Pd(C2HO4)(H2O)3⁺ (aq) (square planar, singlet, ligand bound by 1 carboxyl O, protonated at carboxyl O; ligand, in any protonation state: oxalate) was studied in ωB97M-V/SMD//B3LYP-D4 with no outer waters, where its Wiberg bond order from Pd to the ligand's carboxyl O equals 0.39, its lowest Wiberg bond order from Pd to water equals 0.30 and its highest Wiberg bond order from Pd to water equals 0.35. A substitutional Pd impurity at the Ti site in rutile TiO2 (charge +1, spin 1/2, about C1 symmetry, nucleus: O with 2 Ti at 1.93 to 1.97 Å and 1 Pd at 1.96 Å, 3.89 Å from the atom with the most spin) was studied in r2SCAN on HSE06 geometries (remark: a lower, rearranged state exists; in a test radical the isotropic part was over 25% off the all-electron value), where its isotropic ¹⁷O hyperfine coupling a equals -2.87 MHz and its axial ¹⁷O hyperfine coupling b (A∥ = a + 2b) equals -9.98 MHz. Al(CH3)2Cl adsorbed on the Al/Ru termination of RuAl(110) was studied in detailed balance with unit sticking on RPBE//rev-vdW-DF2 (remark: the same calculation in rev-vdW-DF2 missed its lab check on binding energies; some starts fell apart, so it may be short-lived), where its log10 of the desorption rate constant in s⁻¹ (200 °C) equals 9.5, its log10 of the desorption rate constant in s⁻¹ (300 °C) equals 10.9 and its log10 of the desorption rate constant in s⁻¹ (400 °C) equals 11.9. Within HSE06 ΔSCF on r2SCAN+rVV10 geometries, an O atom (in C5H7O2; bonded to C, and to 2 Y of the surface) of reacted acetylacetone (enol) (split into C5H7O2 (on Y) and H (on O)) on fluorinated (111) surface of cubic bixbyite Y2O3 with 3.1 bridging F atoms per nm² (coverage 0.52 per nm²) (remark: its lab check passed, but had no case like this; other products may be lower) is found to have a core-level O 1s binding energy (from the vacuum level of the adsorbate-free surface, calibrated to one measured line) of 536.43 eV and a core-level O 1s binding-energy shift (relative to the substrate's own line) of 2.51 eV.